DFT results

Task: estimate the r2SCAN ΔSCF result for S_O–Mg_Hf in baddeleyite-type hafnium oxide (charge -2, on the O site with 3 Hf at 2.04 to 2.14 Å, atom: Mg with 5 O at 1.96 to 2.40 Å and 1 S at 2.32 Å, part of the defect) (remark: such values missed their lab check, which had only other elements; the frozen core may make Mg's shifts 10 to 20% too large).
Answer: Mg 2p XPS chemical shift vs. Mg on the Hf site (q = -2) -0.54 eV, initial-state Mg 2p binding-energy shift with respect to the Mg_Hf defect with charge -2 -0.27 eV and final-state contribution to the Mg 2p core-level shift relative to Mg on the Hf site in charge state -2 -0.27 eV